{"formula": "solid Dy(thd)3(bipy)", "case": "molecular crystal, space group P-1, 2 formula units per primitive cell", "xc": "rev-vdW-DF2", "remark": "this method missed its lab check on differences between like compounds; probably too high, as the crystal has no thermal expansion or disorder", "sublimation entropy at 298 K and 1 bar [J/(mol K)]": 344}